Computed values

We ran ωB97M-V//r2SCAN+rVV10 with a CCSD(T) cluster correction on the reaction SiH3CH3(g) + H* → SiH2CH3* + H2(g) (exchange with a surface group; the two bonds swap partners) at a surface Ge atom on hydrogen-covered germanium (001) 2×1 surface (periodic surface cell, 2.56 nm²) (remark: not checked against measurements) and found that its pre-reaction adsorption energy, negative when bound is -0.33 eV, its E(separated products) − E(separated reactants) is -0.34 eV, its reaction energy ΔE, separated reactants → adsorbed products (before desorption) is -0.38 eV and its desorption energy of the gas-phase product is 0.03 eV. When the second transition state in the aqueous cleavage of the Si-N bond of Si(NH2)(OH)2-NHSiH3 (a cluster model of silicon nitride) by two HF (3 further explicit waters, etchant at 1 mol/L, its parts already together, associative path; at this point: 2 H transfers) is calculated with ωB97M-V/SMD//B3LYP-D4, the Wiberg bond index (WBI) for the Si-N bond to the departing group is 0.61, the partial charge on the central Si from IAO population analysis is 1.87 e and the IAO-derived partial atomic charge on the N being displaced is -1.09 e. We ran DFT-LDA on wurtzite GaN with Be on 4.17% of the cation sites and Si on 4.17% of the cation sites (stress-free, one quasi-random Ga44Be2Si2N48 cell) (remark: not checked against measurements) and found that its unit-cell dimension a is 3.129 Å and its cell parameter c is 5.102 Å. We ran HSE06 ΔSCF on r2SCAN+rVV10 geometries on an N atom (in C2H6N; bonded to 2 C, and to Si of the surface) of reacted Ta(NMe2)5 (split into C6H18N3Ta (on Si) and 2 × C2H6N (on Si)) on Si(100)-p(2×2) (clean, buckled dimers) (adsorption density 0.85 nm⁻²) (remark: not checked against measurements; other products may be lower) and found that its N 1s binding energy shift with respect to N bonded to 2 C and Ta in gaseous pentakis(dimethylamido)tantalum, average of 5 such atoms is 0.46 eV.